formula; case; functional; remark; result
gas-phase abstraction Sc(Me-amd)3 + H → Sc(CH3NC(CH2)NCH3)(Me-amd)2 + H2; Me-amd: N,N'-dimethylacetamidinate; PBE0-D3(BJ)//ωB97X-D3(BJ); the same calculation in ωB97M-V missed its lab check on transition metals' reaction enthalpies; ΔH of reaction at 298 K -25.9 kJ mol⁻¹
exchange reaction SiF4(g) + SiH(CH3)3(g) → SiHF3(g) + SiF(CH3)3(g); -; PW6B95-D3(BJ)//ωB97X-D3(BJ); not checked against measurements; ΔH of reaction at 298 K -11.8 kJ mol⁻¹
the gas-phase protolysis MoH2Cp2 + (CH3)2NNH2 → MoH(CH3N(CH3)NH)Cp2 + H2; -; PBE0-D3(BJ)//ωB97X-D3(BJ); the same calculation in ωB97M-V missed its lab check on transition metals' reaction enthalpies; ΔH of reaction at 298 K 64.3 kJ mol⁻¹
the gas-phase oxidative addition CuCp + SiH2Cl2 → Cu(SiH2Cl)CpCl; -; PBE0-D3(BJ)//ωB97X-D3(BJ); "the same calculation in ωB97M-V missed its lab check on transition metals' reaction enthalpies; a species has a lower, rearranged form; the bond is only partly broken in the product"; ΔH of reaction at 298 K -56.6 kJ mol⁻¹
gas-phase reaction Zn(C2H5)2 → ZnH(C2H5) + C2H4; -; ωB97M-V//PBE0-D3(BJ); this method missed its lab check; molar reaction enthalpy at 298 K 99.5 kJ mol⁻¹
the gas-phase ligand exchange Mo(CH3)Cl4 + Al(CH3)3 → Mo(CH3)2Cl3 + Al(CH3)2Cl; -; PW6B95-D3(BJ)//ωB97X-D3(BJ); not checked against measurements; ΔH of reaction at 298 K -83.6 kJ mol⁻¹
vapor-phase conversion of Ir(CH2CHCH2)(CO)2 into IrH(CH2CHCH2)(OH)(CO)2 via H2O oxidative addition; -; PW6B95-D3(BJ)//ωB97X-D3(BJ); the same calculation in ωB97M-V missed its lab check on transition metals' reaction enthalpies; ΔH of reaction at 298 K 36.4 kJ mol⁻¹
exchange reaction HfH(CH3O)3(g) + SiH4(g) → HfH2(CH3O)2(g) + SiH3OCH3(g); -; PW6B95-D3(BJ)//ωB97X-D3(BJ); not checked against measurements; ΔH of reaction at 298 K 103.5 kJ mol⁻¹
gas-phase ligand exchange WH2Cp2 + SiH3N(CH3)2 → WH(N(CH3)2)Cp2 + SiH4; -; PW6B95-D3(BJ)//ωB97X-D3(BJ); not checked against measurements; ΔH of reaction at 298 K 69.8 kJ mol⁻¹
gas-phase ligand exchange MoHCp(CO)3 + AlCl3 → MoCpCl(CO)3 + AlHCl2; -; PBE0-D3(BJ)//ωB97X-D3(BJ); not checked against measurements; ΔH of reaction at 298 K 114.4 kJ mol⁻¹
exchange reaction SnHCl3(g) + SiH4(g) → SnH2Cl2(g) + SiH3Cl(g); -; ωB97M-V//ωB97X-D3(BJ); not checked against measurements; "ΔH of reaction at 298 K -9.8 kJ mol⁻¹; ΔGr at 1 bar and 100 °C -16.3 kJ mol⁻¹; ΔGr at 1 bar and 200 °C -18.2 kJ mol⁻¹; ΔGr at 1 bar and 300 °C -20.2 kJ mol⁻¹; ΔGr at 1 bar and 400 °C -22.2 kJ mol⁻¹"
protolytic elimination of HF from RuHF4 + H2 to form RuH2F3 in the gas phase; -; r2SCAN-D4//ωB97X-D3(BJ); "the same calculation in ωB97M-V missed its lab check on transition metals' reaction enthalpies; a species has a lower, rearranged form; a species is a high-lying doublet, not what would really form"; ΔH of reaction at 298 K 129.4 kJ mol⁻¹
gas-phase abstraction reaction of WOF4 with SiCl3 to give WOF3 and SiCl3F; -; ωB97M-V//ωB97X-D3(BJ); "this method missed its lab check on transition metals' reaction enthalpies; strong spin-orbit coupling is left out"; "ΔH of reaction at 298 K -118.4 kJ mol⁻¹; ΔGr at 1 bar and 100 °C -126.2 kJ mol⁻¹; ΔGr at 1 bar and 200 °C -128.0 kJ mol⁻¹; ΔGr at 1 bar and 300 °C -129.6 kJ mol⁻¹; ΔGr at 1 bar and 400 °C -131.2 kJ mol⁻¹"
exchange reaction SiH(OCH3)3(g) + BH3(g) → SiH2(OCH3)2(g) + BH2OCH3(g); -; PW6B95-D3(BJ)//ωB97X-D3(BJ); not checked against measurements; ΔH of reaction at 298 K -42.0 kJ mol⁻¹
gas-phase ligand exchange Co(acac)2 + Si2H6 → CoH(acac) + CH3C(O)CHC(CH3)OSiH2SiH3; acac: acetylacetonate; PBE0-D3(BJ)//ωB97X-D3(BJ); not checked against measurements; ΔH of reaction at 298 K 159.3 kJ mol⁻¹
the gas-phase protolysis Ga(CH3O)(CH3)2 + CH3OH → Ga(CH3O)2(CH3) + CH4; -; PBE0-D3(BJ)//ωB97X-D3(BJ); -; ΔH of reaction at 298 K -68.1 kJ mol⁻¹
the gas-phase protolysis MoOF4 + CH3CH(CH3)OH → MoO(CH3CH(CH3)O)F3 + HF; -; r2SCAN-D4//ωB97X-D3(BJ); the same calculation in ωB97M-V missed its lab check on transition metals' reaction enthalpies; ΔH of reaction at 298 K -10.6 kJ mol⁻¹
vapor-phase conversion of PtCl2(CO)2 into PtH(PH2)Cl2(CO)2 via PH3 oxidative addition; -; CCSD(T)//ωB97X-D3(BJ); the same calculation in ωB97M-V missed its lab check on transition metals' reaction enthalpies; ΔH of reaction at 298 K 66.0 kJ mol⁻¹
the gas-phase silylation CoCl2 + Si2H6 → Co(SiH3)Cl + SiH3Cl; -; PW6B95-D3(BJ)//ωB97X-D3(BJ); not checked against measurements; ΔH of reaction at 298 K 53.3 kJ mol⁻¹
gas-phase abstraction reaction of GaF3 with SiCl3 to give GaF2 and SiCl3F; -; PBE0-D3(BJ)//ωB97X-D3(BJ); -; ΔH of reaction at 298 K -125.7 kJ mol⁻¹
gas-phase reaction MoOF4 + Si(NH2)4 → Mo(NHSi(NH2)3)(OH)F4; "second reactant: a molecular model of an amino group; surface modeled: silicon nitride"; PBE0-D3(BJ)//ωB97X-D3(BJ); "not checked against measurements; the new group bends back onto the metal, which a surface may not allow; a species has a lower, rearranged form"; ΔH of reaction at 298 K 33.0 kJ mol⁻¹
gas-phase protolysis MoO2(acac)2 + (CH3)3CNH2 → MoO2((CH3)3CNH)(acac) + Hacac; Hacac: acetylacetone (enol), acac: acetylacetonate; ωB97M-V//ωB97X-D3(BJ); this method missed its lab check on transition metals' reaction enthalpies; "ΔH of reaction at 298 K 60.3 kJ mol⁻¹; ΔGr at 1 bar and 100 °C 53.0 kJ mol⁻¹; ΔGr at 1 bar and 200 °C 51.4 kJ mol⁻¹; ΔGr at 1 bar and 300 °C 50.0 kJ mol⁻¹; ΔGr at 1 bar and 400 °C 48.6 kJ mol⁻¹"
gas-phase protolysis Sc(N(CH3)2)3 + HCOOH → Sc(N(CH3)2)2(HCOO) + HN(CH3)2; -; r2SCAN-D4//ωB97X-D3(BJ); the same calculation in ωB97M-V missed its lab check on transition metals' reaction enthalpies; ΔH of reaction at 298 K -163.0 kJ mol⁻¹
gas-phase oxygen transfer Cu(hfac) + N2O → CuO(hfac) + N2; hfac: hexafluoroacetylacetonate; ωB97M-V//ωB97X-D3(BJ); this method missed its lab check on transition metals' reaction enthalpies; "ΔH of reaction at 298 K -36.2 kJ mol⁻¹; ΔGr at 1 bar and 100 °C -38.8 kJ mol⁻¹; ΔGr at 1 bar and 200 °C -39.2 kJ mol⁻¹; ΔGr at 1 bar and 300 °C -39.7 kJ mol⁻¹; ΔGr at 1 bar and 400 °C -40.2 kJ mol⁻¹"